Simulation summary

- ZB gallium monoarsenide, V_Ga-Si_Ga complex, q = -1, S = 1/2, approximately C1 symmetry: PBEsol on HSE06 geometries total spin population on the As atoms 0.82 electrons, total spin population on the Ga atoms 0.18 electrons, total spin population on the Si atoms 0.00 electrons